| crystal | space group | system | functional | bond length H-O (at the defect, 72-site cell, one k-point) [Å] | bond length F-Sn (the shortest at the defect, 72-site cell, one k-point) [Å] |
|---|---|---|---|---|---|
| α-SnO | P4/nmm | H_i-F_O pair, charge +2, C1 symmetry | RPBE at r2SCAN's lattice | 0.991 | 2.288 |